Calculated properties

1. Pt3Ge in C2/m, No. 12: r2SCAN lightness (L*) 81, CIELAB red-green coordinate a* 0.00, b* 1, metric chroma C*ab 1
2. Ti6MnIr5 in Cmmm, No. 65: r2SCAN number of 3d electrons per titanium atom in filled states 2.8, Ti 3d-band center vs. EF (occupied states) -3.00 eV, number of 3d electrons per manganese atom in filled states 6.0, Mn 3d-band center vs. EF (occupied states) -1.77 eV, number of 5d electrons per iridium atom in filled states 8.0, Ir 5d-band center vs. EF (occupied states) -3.95 eV
3. MgCo3O(PO4)3 in P-1, No. 2: r2SCAN+U E_f -2.04 eV/atom
4. K2Cu2NpTe4 in C2/m: r2SCAN+rVV10 number of 3p electrons per potassium atom in filled states 6.0, occupied K 3p band center relative to the valence band maximum -14.56 eV, number of 3d electrons per copper atom in filled states 9.8, occupied Cu 3d band center relative to the valence band maximum -2.28 eV, number of 6d electrons per neptunium atom in filled states 2.4, number of 5f electrons per neptunium atom in filled states 4.1